Simulation summary

Calculations on the Si-C bond of SiF3-CH2F cleaved by water in aqueous solution (a cluster model of an as-made or plasma-treated low-k film) (3 further explicit waters, in pure water, associative path) with ωB97M-V/SMD//B3LYP-D4 (remark: this method missed its lab check) yield a gas-phase electronic part of the Gibbs energy barrier at 25 °C of 146.1 kJ/mol, a continuum solvation part of the Gibbs energy barrier at 25 °C of -59.7 kJ/mol, a zero-point part of the Gibbs energy barrier at 25 °C of -2.5 kJ/mol, a thermal enthalpy part of the Gibbs energy barrier at 25 °C of -1.9 kJ/mol and an entropic (-TΔS) part of the Gibbs energy barrier at 25 °C of 48.2 kJ/mol.
Calculations on aqueous Si-B bond cleavage of SiH2(OH)-BH3⁻ (boron-doped silicon cluster model) by NH2O⁻ (3 further explicit waters, etchant at 1 mol/L, direct path with no adduct) with ωB97M-V/SMD//B3LYP-D4 (remark: this method missed its lab check; continuum solvation is poor at so high a charge) yield a gas-phase electronic part of the Gibbs energy barrier at 25 °C of 340.6 kJ/mol, a continuum solvation part of the Gibbs energy barrier at 25 °C of -270.8 kJ/mol, a zero-point part of the Gibbs energy barrier at 25 °C of 4.7 kJ/mol, a thermal enthalpy part of the Gibbs energy barrier at 25 °C of -3.7 kJ/mol and an entropic (-TΔS) part of the Gibbs energy barrier at 25 °C of 57.0 kJ/mol.